First-principles data

Crystal	Symmetry	Case	Method	Mean nearest-neighbor separation [Å]	Film thickness measured between the outermost atomic centers [Å]	Minimum distance between any two atoms [Å]
Ba2SiO4(010)	P21/m, monoclinic	5.7 Å thick	HSE06	1.891	4.252	1.622
Ca2MgO3(11-20)	P-3m1, trigonal	8.1 Å thick	HSE06	2.170	6.610	1.996
MgYPd4Sn2(11-20)	R-3m, rhombohedral	11.5 Å thick	r2SCAN	2.738	9.713	2.523
ordered Mg0.2Cd0.8O(110)	I4/mmm, tetragonal	9.3 Å thick	HSE06	2.230	7.096	2.069